| Formula | System | Functional | Remark | Result |
|---|---|---|---|---|
| Ge(100)-(2×1), with one OH and one H on each dimer, and every OH on the same side of the row | surface Ge atom (bonded to 4 Ge; 2.9 Å below the surface's top heavy atom; one of 8 alike) | HSE06 ΔSCF on r2SCAN+rVV10 geometries | a 3p hole stands in for the 3d one | Ge 3d5/2 core-electron binding energy (CEBE) relative to vacuum after calibration to a single measured line 33.89 eV; ΔBE(Ge 3d5/2) vs. the substrate peak -0.06 eV |
| Si₀.₅Ge₀.₅(100)(2×1) surface with one chlorine atom bonded to each end of every dimer | surface Ge atom (bonded to Cl, 2 Si and Ge; 2.1 Å below the surface's top heavy atom; one of 2 alike) | r2SCAN ΔSCF on r2SCAN+rVV10 geometries | one random arrangement of the alloy; a 3p hole stands in for the 3d one | Ge 3d5/2 core-electron binding energy (CEBE) relative to vacuum after calibration to a single measured line 35.53 eV; ΔBE(Ge 3d5/2) vs. the substrate peak 0.54 eV; initial-state term of ΔE_B(Ge 3d5/2) relative to the substrate line 0.34 eV; core-hole screening contribution to the Ge 3d5/2 BE shift relative to the substrate signal 0.20 eV |